First-principles data

V4Cr2O13 [No. 14]; r2SCAN+U; shear elastic modulus: 33 GPa; Young's modulus: 81 GPa
Tb3InS [Pnma]; r2SCAN+rVV10; shear elastic modulus: 35 GPa; Young's modulus: 90 GPa
ZrGe2O6 [No. 136]; r2SCAN+rVV10; shear elastic modulus: 121 GPa; Young's modulus: 311 GPa
ordered InSe0.5S0.5 [No. 160]; r2SCAN+rVV10; shear elastic modulus: 16 GPa; Young's modulus: 41 GPa
Zr5Si2As2 [No. 64]; r2SCAN; shear elastic modulus: 49 GPa; Young's modulus: 130 GPa
Ca12V7ReO32 [P1]; r2SCAN; shear elastic modulus: 30 GPa; Young's modulus: 80 GPa
WGa15Zn8O32 [No. 166]; PBEsol; shear elastic modulus: 76 GPa; Young's modulus: 199 GPa
TaNi16Sr15O48 [No. 1]; r2SCAN+U; shear elastic modulus: 44 GPa; Young's modulus: 112 GPa
InPt3Na2 [No. 166]; r2SCAN; shear elastic modulus: 47 GPa; Young's modulus: 124 GPa
YLu3 [No. 194]; r2SCAN; shear elastic modulus: 34 GPa; Young's modulus: 81 GPa
AlZn2AgTe4 [No. 121]; r2SCAN+rVV10; shear elastic modulus: 21 GPa; Young's modulus: 55 GPa
Pt12Mn3Ta [No. 123]; r2SCAN; shear elastic modulus: 96 GPa; Young's modulus: 254 GPa